Compound, System, Functional, Remark, Quadrupole coupling C_Q of ¹⁷O [MHz]
amorphous InGaZnO4 of low density (4.75 g/cm³), "O atom (bonded to 2 In and 1 Zn; 3.41 Å from the defect) at an O vacancy (charge +2; the missing O was bonded to 2 In and 1 Ga; nearest metals In at 2.2 Å, Ga at 2.3 Å, Zn at 2.8 Å and In at 3.3 Å)", HSE06 on r2SCAN geometries, such values missed their lab check; a learned potential made the glass; includes a lasting rearrangement of the glass, 4.64